Computed values

Task: estimate the r2SCAN+D4 result for the (100) face of tetragonal Cs2CaCl2I2 [I4/mmm] (5.4 Å film).
Answer: VBM depth below vacuum 5.9 eV

Task: estimate the rev-vdW-DF2 result for the (101) face of tetragonal SrGaAlS4 [P4/nbm] (9.2 Å film) (remark: doubtful: the cell isn't fully relaxed).
Answer: VBM depth below vacuum 6.2 eV

Task: estimate the DFT (LDA) result for a 2D sheet of rhombohedral PbBi2Po4 [R-3m] (1 layer).
Answer: VBM depth below vacuum 4.7 eV

Q: What does HSE12s give for the (100) face of orthorhombic cobalt phosphosulfide [Pca21] (10.7 Å film)?
A: The VBM depth below vacuum is 5.7 eV.

Task: estimate the BEEF-vdW result for the (11-20) face of rhombohedral strontium hexafluorogermanate [R-3m] (7.1 Å film).
Answer: VBM depth below vacuum 9.8 eV

Q: What does DFT (LDA) give for the point defect Ga_Mn in a sheet of CaMnCl4 (1 in 6)?
A: The VBM depth below vacuum is 6.0 eV.

Q: What does DFT-PBEsol give for the (11-20) face of trigonal cesium hexafluoroplatinate(IV) [P-3m1] (9.3 Å film)?
A: The VBM depth below vacuum is 6.1 eV.

Task: estimate the DFT-PBEsol result for the (100) surface of Li2ZnSiS4 [I-4] (8.3 Å film).
Answer: VBM depth below vacuum 6.2 eV